At the r²SCAN on r²SCAN+rVV10 geometries level, a surface Ru atom (bonded to 9 Ru, and to N of the adsorbate; 0.1 Å above the adsorbate-free surface's top heavy atom; one of 2 alike) beside reacted SiH(NMe2)3 (split into C6H18N3Si (on Ru) and H (on Ru)) on bare Ru(0001) (coverage 0.99 per nm²) (remark: other products may be lower) shows a ground-state partial charge on Ru from Bader analysis of 0.10 e and a Bader charge of Ru with the core hole (hole charge included) of -0.18 e.